Simulation summary

With TASK on r2SCAN geometries, we obtain for InGaZnO4 (R3m) with Ta on 11.1% of the Zn sites (1.4×10²¹ cm⁻³) (crystal with Ga and Zn in separate layers, periodic array of neutral dopants, at the undoped r2SCAN lattice, site symmetry m, no spin-orbit coupling) (remark: the same calculation in HSE06 missed its lab check; another form is close in energy, and other methods may prefer it) a rigid-band optical mass m*$_{opt}$ along c of the undoped crystal at matched electron density of 1.08 m0 and a free-carrier optical mass for light polarized perpendicular to c (rigid-band host, equal electron concentration) of 0.531 m0.
Calculations on R3m-phase InGaZnO$_4$ doped on the Zn site at V/(V + Zn) = 11.1 at.% (1.4×10²¹ V atoms/cm³) (crystalline, Ga and Zn in distinct layers, ordered neutral dopants, lattice constants fixed at pristine r2SCAN values, SOC neglected) with HSE06 on r2SCAN geometries (remark: this method missed its lab check) yield a rigid-band optical mass m*$_{opt}$ along c of the undoped crystal at matched electron density of 0.534 m0 and a free-carrier optical mass for light polarized perpendicular to c (rigid-band host, equal electron concentration) of 0.424 m0.
Calculations on V-doped 2H-MoS$_2$ (P63/mmc) with 3.12% of Mo sites substituted (5.8×10²⁰ cm⁻³) (layered bulk, periodic dopants (q = 0), undoped r2SCAN+rVV10 cell, w/o SOC) with LAK on r2SCAN+rVV10 geometries (remark: the same calculation in HSE06 missed its lab check) yield a m$_{opt}$,c of the pristine host under rigid-band hole doping to the same carrier concentration of 1.05 m0 and a rigid-band in-plane (⊥ c) optical effective mass of the undoped host at the same hole density of 0.759 m0.
With HSE06 on r2SCAN geometries, we obtain for In-site-doped InN (P63mc, [Sn]/([Sn]+[In]) = 6.25%, N_Sn = 2.0×10²¹ cm⁻³) (periodically repeated neutral dopants, lattice constants fixed at the undoped r2SCAN values, no SOC) (remark: this method missed its lab check) a rigid-band optical mass m*$_{opt}$ along c of the undoped crystal at matched electron density of 0.496 m0 and a free-carrier optical mass for light polarized perpendicular to c (rigid-band host, equal electron concentration) of 0.536 m0.
With LAK on r2SCAN+rVV10 geometries, we obtain for γ-InSe (R3m) with As on 3.12% of the Se sites (5.3×10²⁰ cm⁻³) (bulk layered crystal, periodic array of neutral dopants, site beside 3 In (in its layer's lower half, along z), at the undoped r2SCAN+rVV10 lattice, site symmetry 3m, no spin-orbit coupling) (remark: the same calculation in HSE06 missed its lab check; another form is close in energy, and other methods may prefer it) a m$_{opt}$,c of the pristine host under rigid-band hole doping to the same carrier concentration of 0.254 m0 and a rigid-band in-plane (⊥ c) optical effective mass of the undoped host at the same hole density of 1.41 m0.
Calculations on hexagonal InN (P63mc) in which C substitutes for 2.78% of the In (dopant concentration 8.9×10²⁰ cm⁻³) (neutral dopants repeated periodically, r2SCAN lattice constants of the undoped host, site symmetry m (C$_s$), SOC neglected) with HSE06 on r2SCAN geometries (remark: this method missed its lab check) yield a rigid-band optical mass m*$_{opt}$ along c of the undoped crystal at matched electron density of 0.361 m0 and a free-carrier optical mass for light polarized perpendicular to c (rigid-band host, equal electron concentration) of 0.396 m0.
With TASK on r2SCAN+rVV10 geometries, we obtain for P-doped 2H-WSe$_2$ (P63/mmc) with 1% of Se sites substituted (3.2×10²⁰ cm⁻³) (layered bulk, periodic dopants (q = 0), undoped r2SCAN+rVV10 cell, w/o SOC) (remark: the same calculation in HSE06 missed its lab check) a m$_{opt}$,c of the pristine host under rigid-band hole doping to the same carrier concentration of 0.917 m0 and a rigid-band in-plane (⊥ c) optical effective mass of the undoped host at the same hole density of 0.777 m0.
Calculations on I-doped 2H-MoSe$_2$ (P63/mmc) with 1% of Se sites substituted (3.2×10²⁰ cm⁻³) (layered bulk, periodic dopants (q = 0), undoped r2SCAN+rVV10 cell, w/o SOC) with r2SCAN on r2SCAN+rVV10 geometries (remark: the same calculation in HSE06 missed its lab check) yield a rigid-band optical mass m*$_{opt}$ along c of the undoped crystal at matched electron density of 0.583 m0 and a free-carrier optical mass for light polarized perpendicular to c (rigid-band host, equal electron concentration) of 0.670 m0.
With LAK on r2SCAN geometries, we obtain for α-Ga2O3 (R-3c) with Ta on 1.56% of the Ga sites (6.5×10²⁰ cm⁻³) (periodic array of neutral dopants, at the undoped r2SCAN lattice, site symmetry 1, no spin-orbit coupling) (remark: the same calculation in HSE06 missed its lab check; another form is close in energy, and other methods may prefer it) a rigid-band optical mass m*$_{opt}$ along c of the undoped crystal at matched electron density of 0.389 m0 and a free-carrier optical mass for light polarized perpendicular to c (rigid-band host, equal electron concentration) of 0.371 m0.
With LAK on r2SCAN+rVV10 geometries, we obtain for As-doped 2H-MoS$_2$ (P63/mmc) with 1.56% of S sites substituted (5.8×10²⁰ cm⁻³) (layered bulk, periodic dopants (q = 0), undoped r2SCAN+rVV10 cell, w/o SOC) (remark: the same calculation in HSE06 missed its lab check) a m$_{opt}$,c of the pristine host under rigid-band hole doping to the same carrier concentration of 1.05 m0 and a rigid-band in-plane (⊥ c) optical effective mass of the undoped host at the same hole density of 0.759 m0.
Calculations on Zn$_2$SnO$_4$ (P$_{4122}$) containing 7.7×10²⁰ cm⁻³ substitutional Ce on Zn sites (3.12% site fraction) (r2SCAN cell dimensions of the dopant-free crystal, periodic neutral dopants on 4-coordinate sites with O ligands, spin-orbit effects excluded) with LAK on r2SCAN geometries (remark: the same calculation in HSE06 missed its lab check; the relaxation didn't fully converge) yield a rigid-band optical mass m*$_{opt}$ along c of the undoped crystal at matched electron density of 0.403 m0 and a free-carrier optical mass for light polarized perpendicular to c (rigid-band host, equal electron concentration) of 0.398 m0.
With LAK on r2SCAN geometries, we obtain for ZnO (P63mc) with Ti on 1.39% of the Zn sites (5.9×10²⁰ cm⁻³) (periodic array of neutral dopants, at the undoped r2SCAN lattice, no spin-orbit coupling) (remark: the same calculation in HSE06 missed its lab check) a rigid-band optical mass m*$_{opt}$ along c of the undoped crystal at matched electron density of 0.458 m0 and a free-carrier optical mass for light polarized perpendicular to c (rigid-band host, equal electron concentration) of 0.475 m0.